With DFT (r2SCAN), we obtain for tetragonal Br₄Cl₂Rb₂Ti (space group No. 139) an E_mix (ref. Rb₂TiBr₆ and Rb₂TiCl₆, both Fm3̄m) of 2.244 meV per atom.